Q: What does PBEsol give for Ti2PtAuIn2 (#187) (remark: without LO-TO splitting)?
A: The highest Γ-point phonon frequency is 226 cm-1.

Q: What does PBEsol give for Sc4ZrO4 (#87) (remark: without LO-TO splitting)?
A: The highest Γ-point phonon frequency is 484 cm-1.